Simulation summary

Crystal; Space group; Case; expt.; Theory; Calculated electronic band gap [eV]
rhombohedral Cd3PbSeTe3; #160; -; -; DFT-HSE06; 1.35
Nb4B2SnTe; P-6m2; -1.2% uniaxial strain along [11-20]; -; DFT-r2SCAN; 0.00
trigonal GaB2P2Sb; #156; at 20 gigapascals; -; DFT-HSE06; 0.35
hexagonal NaNbSe2; #194; -; -; HSE06@PBE; 0.84
Ta3MoSi2C2; P3m1; on the lattice of Ta3MoGa2C2; -; r²SCAN+SOC; 0.00
cubic dirubidium telluride; -; -; Rb2Te (phase not stated): band gap = 3.3 eV; DFT-PBEsol; 1.90
trigonal InSnS3; #162; -; -; rVV10; 0.00
tetragonal CuZn2AlS4; #121; -; -; DD-r²SCANH; 3.53